{"compound": "La4O", "space_group": "Pm-3m", "method": "r2SCAN meta-GGA", "formation energy [eV/atom]": -1.23}